With DFT-PBEsol, we obtain for a nanosheet of Hf3TiS3Se5 an electron affinity (EA) of 5.38 eV.
With HISS, we obtain for a sheet of InGaTe2 (remark: doubtful) an electron affinity (EA) of 3.67 eV.
Calculations on neutral V_Br (next to 1 Ca and 2 Pb) in a sheet of Ca2PbBr6 (calculated in a cell of 27 atoms) with HSEsol (remark: doubtful) yield an electron affinity (EA) of 4.26 eV.
Calculations on P_Se in a sheet of MoSSe (1 out of 12) with DFT (r2SCAN) yield an electron affinity (EA) of 5.43 eV.
Calculations on a (110)-oriented surface of Cu2HgGeSe2Te2 [No. 42] (11.9-Å-thick slab) with HSE12 yield an electron affinity (EA) of 4.58 eV.
With DFT (r2SCAN), we obtain for the (11-20) surface of MgLuAlO4 [R3m] (6.7 Å film) an electron affinity (EA) of 1.80 eV.
Calculations on a (010)-oriented surface of Be2Zn3SSe4 [No. 8] (3.8-Å-thick slab) with WC yield an electron affinity (EA) of 2.76 eV.
With HSEsol, we obtain for a (010)-oriented surface of Mg2CdZnS4 [No. 8] (9.9-Å-thick slab) an electron affinity (EA) of 3.32 eV.
Calculations on a (100)-oriented surface of ordered Ga0.6Al0.4P [No. 5] (12.9-Å-thick slab) with HISS yield an electron affinity (EA) of 3.32 eV.
Calculations on a (10-10) film of MgCd2S3 (about 10 Å thick ({211} on the underlying cubic axes), with Hg for the outermost Cd) with DFT (r2SCAN) yield an electron affinity (EA) of 4.88 eV.
With HISS, we obtain for the (010) surface of MgSn5Te6 [C2/m] (19.8 Å film) an electron affinity (EA) of 4.16 eV.
Calculations on the (001) surface of NaErCl4 [P2/c] (6.8 Å film) with hybrid DFT (HSE06) yield an electron affinity (EA) of 3.78 eV.
With r2SCAN+D3(BJ), we obtain for the (100) surface of In5P3Sb2 [C2] (9.7 Å film) an electron affinity (EA) of 3.33 eV.
Calculations on a (100)-oriented surface of Na4GaI5 [No. 12] (13.1-Å-thick slab) with vdW-DF2 yield an electron affinity (EA) of 2.26 eV.
Calculations on a (010)-oriented surface of LuHOSe [No. 11] (7.8-Å-thick slab) with DFT (r2SCAN) yield an electron affinity (EA) of 2.07 eV.
Calculations on a (010)-oriented surface of Cd2HgTe3 [No. 44] (20.7-Å-thick slab) with DFT-PBEsol yield an electron affinity (EA) of 4.40 eV.